At the PET-MAD (a learned potential) level, the Σ5(310) grain boundary of Cu doped interstitially with S at site 1 shows a ΔE_seg per defect of -0.522 eV and an excess free volume of 0.872 Å.
At the r2SCAN (VASP, on a learned potential's structure, mesh ang: 32) level, a (21-30) grain boundary in Ru with C in hole 1 shows a ΔE_seg per defect of -1.58 eV and a grain boundary energy per unit area of 1.10 J m⁻².
According to r2SCAN (our DFT code, relaxing), a Σ3(111) Cu GB with B inserted in cavity 1 has a ΔE_seg per defect of -0.256 eV, a grain boundary energy per unit area of -0.725 J m⁻², an excess free volume of 1.17 Å and a RA product of 0.5303 fΩ m².
At the DFT (r2SCAN) level, the Cu Σ7(111) twist GB with P_Cu at the compressed site shows a ΔE_seg per defect of -0.24 eV, a grain boundary energy per unit area of 0.309 J m⁻² and an excess free volume of 0.424 Å.
At the DFT (r2SCAN) level, a Σ7(123) grain boundary in Mo with C in hole 1 shows a ΔE_seg per defect of -1.75 eV, a grain boundary energy per unit area of 0.515 J m⁻², an excess free volume of 0.339 Å and a RA product of 0.8913 fΩ m².
At the PET-MAD (a learned potential) level, a 2-fold supercell of the Σ = 13 (320) CSL boundary in molybdenum with a solute S atom occupying the compressed lattice site shows a ΔE_seg per defect of -1.74 eV and an excess free volume of 0.321 Å.
According to PET-MAD (a learned potential), a (20-23) grain boundary in Ru, second form, with its tight atom taken out, in a 2-fold cell has a ΔE_seg per defect of -0.967 eV, a grain boundary energy per unit area of 2.00 J m⁻² and an excess free volume of 0.283 Å.
At the PET-MAD (a learned potential, grain ang: 18, relaxed ang: 12) level, the Σ5(210) grain boundary of Rh doped interstitially with B at site 1 shows a ΔE_seg per defect of -1.10 eV, a grain boundary energy per unit area of 0.287 J m⁻² and an excess free volume of 0.545 Å.
According to PET-MAD (a learned potential), a Σ5(310) grain boundary in Ir with Si in hole 1 and Si in hole 2 has a ΔE_seg per defect of -1.15 eV and an excess free volume of 1.12 Å.
At the PET-MAD (a learned potential) level, a (10-14) Ru grain boundary containing one O atom in each of interstitial voids 1 and 2 shows a ΔE_seg per defect of -1.62 eV, a grain boundary energy per unit area of -0.321 J m⁻² and an excess free volume of 0.671 Å.
At the DFT (r2SCAN) level, a Σ9(221) grain boundary in Cu with C in hole 1 and C in hole 3 and C for its roomy atom and C for its tight atom shows a ΔE_seg per defect of -0.772 eV, a grain boundary energy per unit area of -1.72 J m⁻², an excess free volume of 1.51 Å and a RA product of 1.744 fΩ m².
According to PET-MAD (a learned potential), a Σ3 (111) twin boundary in iridium with phosphorus replacing the host atom at one spacious site per 2 boundary unit cells has a ΔE_seg per defect of -0.601 eV, a grain boundary energy per unit area of -0.653 J m⁻² and an excess free volume of 1.11 Å.